| compound | case | functional | remark | result |
|---|---|---|---|---|
| free-standing ZrO2 slab (parent phase: non-polar orthorhombic Pbcn, orientation: (110), cation layers: 2) | Miller indices referred to a 5.0 × 5.6 × 5.2 Å cell, clean surface, symmetry-constrained | r2SCAN+rVV10 | not checked against measurements; the Pbcn crystal isn't quite a minimum; keeps its phase only while its symmetry is held; the k-mesh can miss a band edge | electron affinity E_vac − EC (bulk EC, avg. of both faces) 1.59 eV |
| gas-phase dissociative electron attachment e⁻ + WO(NMe2) → WO + NMe2⁻ | - | ωB97M-V//ωB97X-D3(BJ) | not checked against measurements; a ground state's spin is unsure | thermochemical reaction threshold ΔE(0 K) 2.96 eV |
| Si (elemental silicon) | vanadium at an interstitial site, charge +2, spin 3/2, about Td symmetry, nucleus: Si with 4 Si at 2.35 to 2.36 Å, 6.09 Å from the atom with the most spin, mean of 24 alike | HSE06 | - | local spin population from Voronoi analysis 0.002 electrons; spin-up minus spin-down p occupation in the atom's PAW sphere 0.001 electrons |
| InCl2(H2O)–SbH2 + H2O (aqueous In–Sb cleavage, InSb cluster model) | extra explicit H2O: 3, medium: pure water, reaction: hydrolysis | ωB97M-V/SMD//B3LYP-D4 | this method missed its lab check; includes the metal's uptake of water; the metal may hold too few waters | electronic energy of the pre-reaction complex with respect to the separated reactants -48.0 kJ/mol; electronic energy of the first transition state relative to the separated reactants (H transfer) 83.0 kJ/mol; electronic energy of the intermediate relative to the separated reactants (with the bond whole and no new group other than water on the metal) 22.7 kJ/mol; electronic energy of TS2 (In-Sb bond cleavage) relative to the separated reactants 25.0 kJ/mol; electronic energy of the post-reaction complex with respect to the separated reactants 20.6 kJ/mol |
| sixth transition state in the aqueous cleavage of the Si-N bond of Si(NH2)3-NHSi(CH3)3 (a cluster model of SiCN) by acid hydrolysis with H3O⁺ | 3 further explicit waters, etchant at 1 mol/L, associative path; at this point: Si-N breaks | B3LYP-D4/C-PCM | the vibrations don't confirm a saddle | Si–N(leaving group) distance 3.185 Å; absolute value of the imaginary frequency 29 cm-1 |
| amorphous 1:1:2 indium-gallium-zinc oxide | In atom (bonded to 5 O at 2.06 to 2.27 Å), defect-free, melt-quenched sample 2 | r2SCAN with semicore states | such values missed their lab check, which had only other elements; a learned potential made the glass | ¹¹⁵In C_Q -176 MHz |
| B-doped layered hexagonal GaN (16.7% of cation sites, layers held flat) | zero pressure, one Ga40B8N48 SQS | LDA | not checked against measurements | a-axis lattice parameter 3.104 Å; c lattice parameter 5.083 Å |
| 4H-carborundum | Co-on-Si substitution, Si(h) site, total magnetization 4 μ_B (q = -1) and 3 μ_B (q = -2) | HISS | the spin is unsure; from an extrapolated curve; such barriers missed their lab check, and real ones can be far lower | Eb,p (classical, CC diagram, q = -2 before capture) 2.32 eV |